First-principles data

[B2GP-PLYP-D3(BJ)//ωB97X-D3(BJ)] gas-phase ion-pair formation e⁻ + AlMe2(NHtBu) → AlMe(NHtBu)⁺ + CH3⁻ + e⁻ (remark: not checked against measurements): thermodynamic threshold energy at 0 K = 9.36 eV
[ωB97M-V//ωB97X-D3(BJ)] gas-phase dissociative electron attachment e⁻ + PhOMe → Ph⁻ + OCH3, parent molecule: anisole (remark: not checked against measurements): thermodynamic threshold energy at 0 K = 3.17 eV
[r²SCAN-D4//ωB97X-D3(BJ)] Br-atom loss on electron ionization of gaseous HOBr (products: OH⁺ + Br + 2 e⁻) (remark: not checked against measurements): thermodynamic threshold energy at 0 K = 15.04 eV
[ωB97M-V//ωB97X-D3(BJ)] the gas-phase dissociative ionization e⁻ + Ru(CO)4(NH3) → Ru(CO)4 + NH3⁺ + 2 e⁻ (remark: not checked against measurements): thermodynamic threshold energy at 0 K = 11.00 eV
[PBE0-D3(BJ)//ωB97X-D3(BJ)] gas-phase dissociative electron attachment e⁻ + IrCp(C2H4)2 → IrCp(C2H4)⁻ + C2H4 (remark: not checked against measurements): thermodynamic threshold energy at 0 K = 1.36 eV
[r²SCAN-D4//ωB97X-D3(BJ)] the gas-phase dissociative electron attachment e⁻ + IrCp(NH3) → Ir(NH3) + Cp⁻ (remark: not checked against measurements): thermodynamic threshold energy at 0 K = 1.93 eV
[CCSD(T)//ωB97X-D3(BJ)] gas-phase ion-pair formation e⁻ + TaMeCl → TaCl⁺ + CH3⁻ + e⁻ (remark: not checked against measurements; a ground state's spin is unsure): thermodynamic threshold energy at 0 K = 10.37 eV
[r²SCAN-D4//ωB97X-D3(BJ)] gas-phase dissociative ionization e⁻ + PtMe3(OH) → PtMe2(OH) + CH3⁺ + 2 e⁻ (remark: not checked against measurements): thermodynamic threshold energy at 0 K = 12.08 eV
[PBE0-D3(BJ)//ωB97X-D3(BJ)] electron-impact dissociative attachment of SbO₂F gas forming SbO₂ and F⁻ (remark: not checked against measurements): thermodynamic threshold energy at 0 K = 0.29 eV
[PBE0-D3(BJ)//ωB97X-D3(BJ)] SiH₃⁻ + SiH₂ fragmentation channel in DEA to gaseous Si₂H₅ (remark: not checked against measurements): thermodynamic threshold energy at 0 K = 1.29 eV
[ωB97M-V//ωB97X-D3(BJ)] gas-phase dissociative ionization e⁻ + BH2(SMe) → BH(SMe) + H⁺ + 2 e⁻ (remark: not checked against measurements): thermodynamic threshold energy at 0 K = 17.90 eV
[B2GP-PLYP-D3(BJ)//ωB97X-D3(BJ)] the gas-phase dissociative ionization e⁻ + CHClBr2 → CClBr2⁺ + H + 2 e⁻ (remark: this method's mean absolute error is over its lab check's limit): thermodynamic threshold energy at 0 K = 11.69 eV